Calculated properties

Q: What does RPBE on rescaled r2SCAN geometries give for one phosphorus atom captured by a single vacancy in tantalum in Im-3m, no. 229 (exposed to P2 gas at 1 bar, equilibrium vacancy population, compound formation suppressed) (remark: not checked against measurements; beyond the dilute limit, so only a formal value)?
A: The log10 of the solubility in P atoms per host atom (100 °C) is 9.6, the log10 of the solubility in P atoms per host atom (400 °C) is 3.7 and the log10 of the solubility in P atoms per host atom (800 °C) is 1.0.